DFT results

When the Pt-In pair (Pt_Si–In_Si) in Si (most stable configuration of each charge state) is calculated with hybrid DFT (HSE06), the relaxation volume for q = +1, E_F at the VBM is 10.3 Å3, the ΔV_rel (q = +1, E_F = E_C) is 7.5 Å3, the ∂E^f/∂ε_biax, (001) plane, tensile ε > 0, q = +1, E_F = VBM is -79 meV/%, the strain derivative of the defect formation energy for uniaxial stress along [110] (tensile strain positive), charge state +1, E_F at the VBM, minimum over defect orientations is -45 meV/% and the maximum strain derivative of the defect formation energy over orientations, uniaxial tension along [110], charge state +1, Fermi level at the VBM is -29 meV/%.
We ran DFT (r2SCAN) on the H-La pair (H_i–La_Al) in alpha-Al2O3 (R-3c) (most stable configuration of each charge state) (remark: not checked against measurements) and found that its relaxation volume for q = -1, E_F at the VBM is 23.9 Å3, its ΔV_rel (q = -1, E_F = E_C) is 16.0 Å3, its ∂E^f/∂ε_biax, (001) plane, tensile ε > 0, q = -1, E_F = VBM is -958 meV/%, its strain derivative of the defect formation energy for uniaxial stress along [100] (tensile strain positive), charge state -1, E_F at the VBM, minimum over defect orientations is -421 meV/% and its maximum strain derivative of the defect formation energy over orientations, uniaxial tension along [100], charge state -1, Fermi level at the VBM is -267 meV/%.
We ran DD-r2SCAN on the Ti-Ga pair (Ti_Hf–Ga_Hf) in ordered Hf0.5Zr0.5O2 (Pc) (ordered alloy, ground-state structure in each charge state) (remark: the pair may not be bound; not checked against measurements) and found that its relaxation volume for q = -3, E_F at the VBM is 5.1 Å3 and its ΔV_rel (q = -3, E_F = E_C) is -1.4 Å3.
When the W-Sn pair (W_Hf–Sn_Hf) in monoclinic HfO2 (most stable configuration of each charge state) is calculated with DFT (r2SCAN) (remark: not checked against measurements), the defect relaxation volume for q = 0 is -2.0 Å3.
When the H-Mg pair (H_i–Mg_Si) in α-quartz O2Si (P3221) (most stable configuration of each charge state) is calculated with DFT (r2SCAN) (remark: not checked against measurements), the defect relaxation volume for q = 0 is 23.1 Å3.
When the Zn-N pair (Zn_Cu–N_O) in cuprite Cu2O (most stable configuration of each charge state) is calculated with DFT (r2SCAN) (remark: not checked against measurements), the defect relaxation volume for q = 0 is 1.3 Å3, the rate of change of formation energy with (001) in-plane biaxial tensile strain at charge 0 is -3 meV/%, the strain sensitivity of the defect formation energy under [110] uniaxial tensile stress, signed minimum over orientations (q = 0) is -4 meV/% and the highest slope of formation energy vs. tensile strain among defect orientations, uniaxial stress along [110], charge 0 is 3 meV/%.
When a substitutional P dopant (P_Au) in Au is calculated with DFT (PBEsol) (remark: this method missed its lab check), the relaxation volume is 0.1 Å3, the dE_f/dε for biaxial strain in the (111) plane, tension positive is -1 meV/%, the dE_f/dε for uniaxial stress ∥ [100] (ε > 0 in tension, min. over orientations) is -4 meV/% and the dE_f/dε for uniaxial stress ∥ [100] (ε > 0 in tension, max. over orientations) is 2 meV/%.
When the Ge interstitial (Ge_i) in rhombohedral AlLaO3 (in the energetically most favorable arrangement on its migration route) is calculated with DFT (PBEsol) (remark: rough, as the host's stress is far from linear; a rival form or path lies close; not checked against measurements), the relaxation volume for q = +4, E_F at the VBM is 22.5 Å3 and the ΔV_rel (q = +4, E_F = E_C) is 17.8 Å3.
We ran DFT (r2SCAN) on the Li-Hf pair (Li_Ga–Hf_Ga) in beta-Ga2O3 (most stable configuration of each charge state) (remark: not checked against measurements) and found that its relaxation volume for q = -1, E_F at the VBM is 10.1 Å3, its ΔV_rel (q = -1, E_F = E_C) is 2.9 Å3, its ∂E^f/∂ε_biax, (001) plane, tensile ε > 0, q = -1, E_F = VBM is -140 meV/% and its ∂E_form/∂ε for [100] uniaxial loading with free lateral relaxation, tensile strain positive, charge -1, Fermi energy at the VBM is -39 meV/%.
When the Al-Ag pair (Al_Zn–Ag_Zn) in zinc-blende SZn (most stable configuration of each charge state) is calculated with hybrid DFT (HSE06) (remark: not checked against measurements), the relaxation volume for q = +1, E_F at the VBM is 8.3 Å3, the ΔV_rel (q = +1, E_F = E_C) is 18.4 Å3, the lowest (most negative or least positive) strain derivative of the formation energy among defect orientations, (001) biaxial tension, charge state +1, Fermi level at the valence band maximum is -77 meV/%, the max. slope of formation energy vs. (001) biaxial tensile strain across orientational variants of the defect, q = +1, E_F = VBM is -9 meV/%, the strain derivative of the defect formation energy for uniaxial stress along [110] (tensile strain positive), charge state +1, E_F at the VBM, minimum over defect orientations is -45 meV/% and the maximum strain derivative of the defect formation energy over orientations, uniaxial tension along [110], charge state +1, Fermi level at the VBM is 7 meV/%.
When vanadium replacing Sn in rutile O2Sn (most stable configuration of each charge state) is calculated with DD-r2SCAN (remark: not checked against measurements), the relaxation volume for q = +1, E_F at the VBM is -8.1 Å3, the ΔV_rel (q = +1, E_F = E_C) is 0.5 Å3, the ∂E^f/∂ε_biax, (001) plane, tensile ε > 0, q = +1, E_F = VBM is 107 meV/% and the ∂E_form/∂ε for [100] uniaxial loading with free lateral relaxation, tensile strain positive, charge +1, Fermi energy at the VBM is 21 meV/%.
We ran hybrid DFT (HSE06) on the C-S pair (C_i–S_C) in C (Fd-3m) (most stable configuration of each charge state) and found that its relaxation volume for q = +2, E_F at the VBM is 16.4 Å3, its ΔV_rel (q = +2, E_F = E_C) is 18.1 Å3, its lowest (most negative or least positive) strain derivative of the formation energy among defect orientations, (001) biaxial tension, charge state +2, Fermi level at the valence band maximum is -1091 meV/%, its max. slope of formation energy vs. (001) biaxial tensile strain across orientational variants of the defect, q = +2, E_F = VBM is -605 meV/%, its strain derivative of the defect formation energy for uniaxial stress along [110] (tensile strain positive), charge state +2, E_F at the VBM, minimum over defect orientations is -597 meV/% and its maximum strain derivative of the defect formation energy over orientations, uniaxial tension along [110], charge state +2, Fermi level at the VBM is -274 meV/%.
We ran hybrid DFT (HSE06) on interstitial Au in anatase TiO2 (I41/amd) (in the lowest form on its migration path) (remark: not checked against measurements) and found that its relaxation volume for q = +1, E_F at the VBM is 11.6 Å3 and its ΔV_rel (q = +1, E_F = E_C) is 11.4 Å3.
We ran hybrid DFT (HSE06) on As replacing Se (As_Se) in SeZn (most stable configuration of each charge state) (remark: not checked against measurements) and found that its relaxation volume for q = -1, E_F at the VBM is 0.6 Å3, its ΔV_rel (q = -1, E_F = E_C) is -10.9 Å3, its ∂E^f/∂ε_biax, (001) plane, tensile ε > 0, q = -1, E_F = VBM is -2 meV/% and its ∂E_form/∂ε for [110] uniaxial loading with free lateral relaxation, tensile strain positive, charge -1, Fermi energy at the VBM is -1 meV/%.
When B on Si's site next to C on Si's site in 4H-SiC (P63mc) (in its lowest form at each charge) is calculated with DD-r2SCAN (remark: the pair may not be bound; not checked against measurements), the relaxation volume for q = -1, E_F at the VBM is -15.6 Å3, the ΔV_rel (q = -1, E_F = E_C) is -16.1 Å3, the ∂E^f/∂ε_biax, (001) plane, tensile ε > 0, q = -1, E_F = VBM is 458 meV/%, the strain derivative of the defect formation energy for uniaxial stress along [100] (tensile strain positive), charge state -1, E_F at the VBM, minimum over defect orientations is 181 meV/% and the maximum strain derivative of the defect formation energy over orientations, uniaxial tension along [100], charge state -1, Fermi level at the VBM is 185 meV/%.
We ran DFT (r2SCAN) on O at a vacancy of Nb near Nb on Al's site in AlNb3 (Pm-3n) (remark: the lattice has imaginary phonons in one or more functionals; may depend on the cell's size) and found that its relaxation volume in a 216-site supercell is 3.9 Å3, its d_min(defect–Nb) is 2.00 Å and its Bader charge of the O defect atom is -1.29 e.
We ran DD-r2SCAN on the O-Be pair (O_N–Be_Al) in AlN (most stable configuration of each charge state) (remark: not checked against measurements) and found that its defect relaxation volume for q = 0 is -4.0 Å3, its rate of change of formation energy with (001) in-plane biaxial tensile strain at charge 0 is 55 meV/%, its strain sensitivity of the defect formation energy under [100] uniaxial tensile stress, signed minimum over orientations (q = 0) is 1 meV/% and its highest slope of formation energy vs. tensile strain among defect orientations, uniaxial stress along [100], charge 0 is 57 meV/%.
We ran hybrid DFT (HSE06) on the Si-Ge pair (Si_Zr–Ge_Zr) in monoclinic O2Zr (most stable configuration of each charge state) (remark: not checked against measurements) and found that its relaxation volume for q = +1, E_F at the VBM is -2.4 Å3 and its ΔV_rel (q = +1, E_F = E_C) is -3.0 Å3.
When the H-Hf pair (H_i–Hf_La) in A-type La2O3 (most stable configuration of each charge state) is calculated with DD-r2SCAN (remark: not checked against measurements), the defect relaxation volume for q = 0 is 0.3 Å3, the rate of change of formation energy with (001) in-plane biaxial tensile strain at charge 0 is 114 meV/%, the strain sensitivity of the defect formation energy under [100] uniaxial tensile stress, signed minimum over orientations (q = 0) is -3 meV/% and the highest slope of formation energy vs. tensile strain among defect orientations, uniaxial stress along [100], charge 0 is 34 meV/%.
We ran hybrid DFT (HSE06) on the Ga-In pair (Ga_i–In_Ga) in GaN (most stable configuration of each charge state) (remark: not checked against measurements) and found that its relaxation volume for q = +1, E_F at the VBM is 26.7 Å3, its ΔV_rel (q = +1, E_F = E_C) is 32.8 Å3, its ∂E^f/∂ε_biax, (001) plane, tensile ε > 0, q = +1, E_F = VBM is -311 meV/%, its strain derivative of the defect formation energy for uniaxial stress along [100] (tensile strain positive), charge state +1, E_F at the VBM, minimum over defect orientations is -156 meV/% and its maximum strain derivative of the defect formation energy over orientations, uniaxial tension along [100], charge state +1, Fermi level at the VBM is -73 meV/%.
When a substitutional Hf dopant (Hf_Fe) in bcc Fe (Im-3m) is calculated with RPBE (remark: this method missed its lab check), the relaxation volume is 10.5 Å3, the dE_f/dε for biaxial strain in the (110) plane, tension positive is -129 meV/% and the strain derivative of the defect formation energy under uniaxial tension along [100] is -34 meV/%.
When the Zn interstitial (Zn_i) in sinoite (N2OSi2) (in the energetically most favorable arrangement on its migration route) is calculated with DFT (PBEsol) (remark: not checked against measurements), the relaxation volume for q = +2, E_F at the VBM is -17.6 Å3 and the ΔV_rel (q = +2, E_F = E_C) is 3.2 Å3.
When interstitial C in Mo3Si (Pm-3n) (most stable site, C next to 1 Si and 1 Mo) is calculated with DFT (r2SCAN) (remark: rough, from a coarse k-mesh), the relaxation volume is 9.4 Å3.
When interstitial Mn in cubic BAs (F-43m) (in the lowest form on its migration path) is calculated with hybrid DFT (HSE06) (remark: not checked against measurements), the relaxation volume for q = +1, E_F at the VBM is 13.6 Å3 and the ΔV_rel (q = +1, E_F = E_C) is 12.6 Å3.